Calculated properties

We ran DFT (PBEsol) on Al2GaLuO6 (space group No. 8) and found that its mean distance from the Lu site to its 6 nearest neighbours is 2.184 Å. We ran DFT (PBEsol) on Ga2InLuO6 (space group No. 8) and found that its mean distance from the Lu site to its 6 nearest neighbours is 2.197 Å. When AlGa2LuO6 (space group No. 8) is calculated with DFT (PBEsol), the mean distance from the Lu site to its 6 nearest neighbours is 2.166 Å. When K2LaLuTe4 (space group C2/m) is calculated with DFT (PBEsol), the mean distance from the Lu site to its 6 nearest neighbours is 3.038 Å.